DFT results

Compound, Symmetry, Method, Remark, Formation energy per atom [eV atom⁻¹]
ZrRhPtAu, Pmmm, vdW-DF-cx, doubtful: it includes the strain energy of another functional's geometry, -0.81
BeCu2GeTeSe3, P1, r2SCAN+D3(BJ), -, -0.36
Hf2TiN2, R-3m, PBEsol, -, -1.54
LaAg2InO4, P-3m1, rMS-RPBEl, -, -1.42
Cd3Zn4Te7, R3m, r2SCAN, -, -0.54
In2AlGaP2Sb2, Pm, SG4, -, -0.10
Na2HfTeO6, R-3, r2SCAN, -, -2.26
Co2Al2PbSi, Imma, PBEsol, -, -0.17
InGa3N3As, Cm, SevenNet-l3i5 (machine-learned potential), -, -0.03
WRu3Ge4, R3, LDA, -, -0.14
Ti2TaAl, Fm-3m, LAK, -, -0.17
Zr4RuRh, P4/mmm, revTPSS, -, -0.48
Pb2TeSe6, C2/m, r2SCAN, -, -0.16
Sr2P2O7 (strontium diphosphate), C2/m, r2SCAN, -, -3.00
CdZn4O5, I4/mmm, PBEsol, -, -1.25
Ba2CdGa2O6, C2/m, PBEsol, -, -1.97